Computed values

Si(100)-(2×1), with one H on each dimer atom, reaction Si-H* + Mo(NMe2)4 → Si-NMe2* + MoH(NMe2)3 (Mo(NMe2)4 = tetrakis(dimethylamido)molybdenum), 1.18 nm² cell / HSE06-D3(BJ)//r2SCAN+rVV10 (remark: not checked against measurements) / reaction energy from the separated reactants to the separated products 0.32 eV
titanium substituting for aluminum at the Σ3 (112)[11̄0] symmetric tilt grain boundary in L1_2 Al₃Sc, solute swapped for an Al atom 2.8 Å from the plane of the boundary, one per 1.64 nm² of boundary area / DFT (r2SCAN) (remark: not checked against measurements) / segregation energy relative to a substitutional site in bulk Al₃Sc (negative = favorable segregation) -0.21 eV
gas-phase EI fragmentation pathway MoCl(CO) + e⁻ → [MoCl]⁺ + CO + 2e⁻ / r2SCAN-D4//ωB97X-D3(BJ) (remark: not checked against measurements) / thermochemical threshold E_th(0 K) 9.98 eV
AlHCl₂ adsorbed on the Al/Co-terminated CoAl(110) surface / r2SCAN+rVV10//rev-vdW-DF2 (remark: the same calculation in rev-vdW-DF2 missed its lab check; the slab's lower magnetic state isn't used) / binding energy to the surface (negative if bound) -3.05 eV / formation energy with Al(s), HCl(g) and H₂(g) as reference states -4.73 eV